formula  case  method  remark  energy change from the bare film (per O added as a peroxide, taking up O2, negative if favorable) [eV]
t-HfO₂ (100) slab in vacuum (P42/nmc, 8 cation layers)  atomic oxygen chemisorbed as peroxide, 1 per side in each 37 Å² surface cell, axes of the 3.6 × 3.6 × 5.2 Å cell  r2SCAN+rVV10  not checked against measurements; it may have no barrier to the lower form; rough, as the bare film leaves this phase; only metastable  0.703